GGA-PBEsol gives Pb2Sn4Zn2SeS7 (P1) a harmonic average of the effective mass of holes over crystal directions of 0.365 m₀.